Simulation summary

r2SCAN+rVV10 run on C₁₇H₁₅BrO₄ in P1̄ finished: d_NN(C–H) = 1.08 Å, d_NN(C–O) = 1.21 Å, distance between nearest carbon atoms = 1.39 Å, d_NN(C–Br) = 1.90 Å
r²SCAN run on Ir1 Ni14 Pt1 in Amm2 finished: distance between nearest nickel atoms = 2.45 Å, d_NN(Ni–Ir) = 2.50 Å, d_NN(Ni–Pt) = 2.50 Å
r2SCAN+rVV10 run on F1 Rb1 Se2 Th1 in P2₁/m finished: d_NN(Th–F) = 2.16 Å, d_NN(Rb–F) = 2.77 Å, d_NN(Th–Se) = 2.87 Å
r²SCAN run on O4 Se1 Sr1 in I4₁/amd finished: d_NN(Se–O) = 1.64 Å, d_NN(Sr–O) = 2.53 Å
r²SCAN run on As2 Ba1 Co1 Fe1 in I4̄m2 finished: d_NN(Co–As) = 2.40 Å, d_NN(Fe–As) = 2.40 Å, d_NN(Ba–As) = 3.42 Å
r2SCAN+rVV10 run on Na₂SO₄·8H₂O in P1̄ finished: d_NN(H–O) = 0.97 Å, d_NN(S–O) = 1.48 Å, d_NN(Na–O) = 2.31 Å
r²SCAN run on Ca1 Mg1 Pt2 Sc1 in I4̄m2 finished: distance between nearest platinum atoms = 2.62 Å, d_NN(Mg–Pt) = 2.68 Å, d_NN(Sc–Pt) = 2.68 Å, d_NN(Ca–Pt) = 3.29 Å
r²SCAN run on B2 Co3 Zn1 in C2/m finished: distance between nearest boron atoms = 1.89 Å, d_NN(Co–B) = 2.00 Å, d_NN(Zn–B) = 2.50 Å
r2SCAN+rVV10 run on C₁₁H₁₀CdN₂O₅ in P1̄ finished: d_NN(N–Cd) = 2.22 Å
r²SCAN run on C3 Ge1 Hf4 in P6₃/mmc finished: d_NN(Hf–C) = 2.23 Å, d_NN(Hf–Ge) = 2.85 Å
r²SCAN run on Heusler Ru₂TiGa in Fm3̄m finished: d_NN(Ru–Ga) = 2.62 Å, d_NN(Ru–Ti) = 2.62 Å
r2SCAN+rVV10 run on PaZrI6 in P-31m finished: d_NN(Zr–I) = 2.94 Å, d_NN(Pa–I) = 3.07 Å
r²SCAN run on Al2 Ir1 La8 in C2/m finished: d_NN(La–Ir) = 2.83 Å, distance between nearest lanthanum atoms = 3.14 Å, d_NN(La–Al) = 3.30 Å
r²SCAN run on Ag2 Hf1 Pd9 in P4/mmm finished: d_NN(Hf–Pd) = 2.78 Å, distance between nearest palladium atoms = 2.78 Å, d_NN(Pd–Ag) = 2.79 Å
r2SCAN+rVV10 run on Lu1 Rb1 Te4 in P4/nbm finished: distance between nearest tellurium atoms = 2.81 Å, d_NN(Lu–Te) = 3.15 Å, d_NN(Rb–Te) = 3.73 Å
r²SCAN run on Cr1 Ni1 S3 Tl1 in P2₁/m finished: d_NN(Ni–S) = 2.22 Å, d_NN(Cr–S) = 2.36 Å, d_NN(Tl–S) = 3.09 Å
r2SCAN+U run on KNaFeSi4O10 in P-1 finished: d_NN(Si–O) = 1.58 Å, d_NN(Fe–O) = 2.00 Å, d_NN(Na–O) = 2.40 Å, d_NN(K–O) = 2.73 Å
r²SCAN run on As1 Sc2 Y1 in Cmcm finished: d_NN(Sc–As) = 2.79 Å, d_NN(Y–As) = 2.99 Å
r2SCAN+rVV10 run on In1 Ir1 Se3 in C2 finished: d_NN(Ir–Se) = 2.45 Å, d_NN(In–Se) = 2.69 Å
r²SCAN run on Ga4 Pt3 Sr1 in P4/mmm finished: d_NN(Pt–Ga) = 2.53 Å, d_NN(Sr–Pt) = 3.34 Å
r²SCAN run on Sc2 Zn17 in R3̄m finished: distance between nearest zinc atoms = 2.47 Å, d_NN(Sc–Zn) = 2.98 Å
r2SCAN+U run on Cl2 Mn1 O6 Sb4 in P2₁2₁2₁ finished: d_NN(Sb–O) = 1.96 Å, d_NN(Mn–O) = 2.12 Å, d_NN(Mn–Cl) = 2.50 Å, d_NN(Sb–Cl) = 3.10 Å
r²SCAN run on Al2 Ni1 Pt1 Ti2 in P6̄m2 finished: d_NN(Ni–Al) = 2.49 Å, d_NN(Pt–Al) = 2.49 Å, distance between nearest titanium atoms = 2.60 Å
r2SCAN+U run on Gd1 Np1 O6 Ra2 in Fm3̄m finished: d_NN(Np–O) = 2.15 Å, d_NN(Gd–O) = 2.28 Å, d_NN(Ra–O) = 3.13 Å